First-principles data

crystal, system, method, remark, result
α-cristobalite SiO2(101) with 4.9 single silanols per nm², "reaction O-TaCl4* + NH3 → O-TaCl3(NH2)* + HCl (co-reactant's ligand exchange; following O-H* + TaCl5 → O-TaCl4* + HCl; the grafted Ta is bonded to one O and one OH of the surface), 1.63 nm² cell", rev-vdW-DF2//r2SCAN+rVV10, r2SCAN+rVV10 missed its lab check on barriers, "activation energy from the adsorbed state 1.48 eV; transition state energy with respect to the isolated reactants 0.08 eV; reverse activation barrier measured from the adsorbed final state 0.03 eV; overall barrier height, largest energy difference between any state and a later, higher one, counting desorption 1.81 eV"
"Cl-terminated Si(100)-(2×1), one Cl per surface dimer atom", "reaction PCl3 → PCl2* + Cl* (opening one of the surface's Si-Si bonds), 1.18 nm² cell", rev-vdW-DF2//r2SCAN+rVV10, r2SCAN+rVV10 missed its lab check on barriers, activation barrier from the adsorbed state 2.24 eV; TS energy relative to separated reactants 1.97 eV